DFT-LDA predicts that cubic BaTiPb2O6 (F-43m, No. 216) (remark: doubtful: it includes the strain energy of another functional's geometry) has an enthalpy of formation of -2.3 eV per atom.

optPBE-vdW gives tetragonal Ir5Au (P4/mmm, No. 123) an atomic volume of 15 A^3/atom.